Simulation summary

Q: What does r²SCAN+U give for V4O7F5 (space group P1)?
A: The elastic constant (C45) is -13.3 GPa, the elastic constant (C46) is 2.9 GPa and the elastic constant (C56) is -8.1 GPa.